Computed values

Si substituting for Sn in ScPdCuSn (F-43m) (1 in 8) was studied in DFT (r2SCAN), where its substitution energy equals 0.13 eV.
The P<sub>Se</sub> defect in MgZn<sub>5</sub>S<sub>5</sub>Se (P3m1) (1-in-4 replacement) was studied in PBEsol+D3(BJ) (remark: doubtful: it includes the strain energy of another functional's geometry), where its substitution energy equals 1.67 eV.
Within PBEsol+D3, the Sn<sub>Cu</sub> defect in chalcopyrite CuAlTe<sub>2</sub> (1-in-10 replacement) (remark: doubtful: it includes the strain energy of another functional's geometry) is found to have a substitution energy of 1.86 eV.
Within PET-MAD-S 1.6 (machine-learned potential), Li substituting for Au in SrMgAu2Ge2 (C2/m) (1 in 8) is found to have a substitution energy of 0.09 eV.
Within BEEF-vdW, the Ag<sub>V</sub> defect (12-fold site) in V<sub>5</sub>Se<sub>4</sub> (I4/m) (1-in-15 replacement) (remark: doubtful: it includes the strain energy of another functional's geometry) is found to have a substitution energy of 2.65 eV.
The Co<sub>Si</sub> defect in pyrite-type SiN<sub>2</sub> (1-in-16 replacement) was studied in DFT (r2SCAN), where its substitution energy equals 3.12 eV.
The Zn<sub>In</sub> defect in CuAu-ordered CuInS<sub>2</sub> (1-in-8 replacement) was studied in hybrid DFT (HSE06) (remark: doubtful: it includes the strain energy of another functional's geometry), where its substitution energy equals 0.58 eV.
Within r2SCAN-L, the Pd<sub>In</sub> defect in rh-In<sub>2</sub>O<sub>3</sub> (1-in-12 replacement) (remark: doubtful: it includes the strain energy of another functional's geometry) is found to have a substitution energy of 4.03 eV.
Within DFT (LDA), the Ru<sub>Fe</sub> defect in ScMnFe<sub>4</sub> (F-43m) (1-in-16 replacement) (remark: doubtful: it includes the strain energy of another functional's geometry) is found to have a substitution energy of -0.56 eV.
Within SevenNet-l3i5 (machine-learned potential), the Se<sub>N</sub> defect in Ti<sub>3</sub>InN (R-3m) (1-in-7 replacement) is found to have a substitution energy of 2.74 eV.
Ru substituting for W in WGe2 (I4/mmm) (1 in 9) was studied in BLYP (remark: doubtful: it includes the strain energy of another functional's geometry), where its substitution energy equals -0.19 eV.
The Sb<sub>Te</sub> defect (site 2 of 3) in Zn<sub>4</sub>STe<sub>3</sub> (P3m1) (1-in-12 replacement) was studied in DFT (PBEsol), where its substitution energy equals 1.33 eV.
Within DFT (r2SCAN), Cd substituting for Ga (site 4 of 5) in Ga5AlNP5 (Pm) (1 in 10) is found to have a substitution energy of 1.72 eV.
The Bi<sub>Se</sub> defect in Mg<sub>2</sub>SeTe (R3m) (1-in-16 replacement) was studied in rev-vdW-DF2 (remark: doubtful: it includes the strain energy of another functional's geometry), where its substitution energy equals 3.27 eV.
Within DFT (r2SCAN), Cu substituting for Ir (next to 4 Ir and 8 Ta) in Ta3WIr4 (Pmmm) (1 in 16) is found to have a substitution energy of 1.45 eV.
Within PET-OMat-S (machine-learned potential), Pb substituting for In (6-fold site) in NiIn3 (P42/mnm) (1 in 24) is found to have a substitution energy of 0.42 eV.
Within DFT (PBEsol), the Co<sub>Rh</sub> defect in Hf<sub>3</sub>Rh<sub>2</sub>PdGaAl<sub>2</sub> (Cm) (1-in-6 replacement) is found to have a substitution energy of 0.84 eV.
The Hf<sub>Ca</sub> defect (10-fold site) in Ca<sub>3</sub>SiO (Imma) (1-in-18 replacement) was studied in GAM (remark: doubtful: it includes the strain energy of another functional's geometry), where its substitution energy equals 1.65 eV.
Within hybrid DFT (HSE06), the Sb<sub>Sn</sub> defect in SrIn<sub>2</sub>SnO<sub>6</sub> (R3) (1-in-4 replacement) (remark: doubtful: it includes the strain energy of another functional's geometry) is found to have a substitution energy of 1.53 eV.
Ni substituting for Co (site 1 of 3) in RuCo5Al6 (C2/m) (1 in 15) was studied in DFT (PBEsol), where its substitution energy equals -0.08 eV.
Within hybrid DFT (HSE06), Lu substituting for Gd in GdTaO4 (P2/c) (1 in 4) is found to have a substitution energy of -0.03 eV.
The Zn<sub>As</sub> defect in Cu<sub>3</sub>AsS<sub>4</sub> (Pmn2<sub>1</sub>) (1-in-4 replacement) was studied in r2SCAN+rVV10, where its substitution energy equals -0.90 eV.
Within r2SCAN+D3(BJ), P substituting for N (next to 2 In and 4 Sc) in YSc2In3N6 (Pmmm) (1 in 12) is found to have a substitution energy of 2.34 eV.
Within SG4, the Zr<sub>Sc</sub> defect in MgScNiCu (F-43m) (1-in-8 replacement) is found to have a substitution energy of 0.03 eV.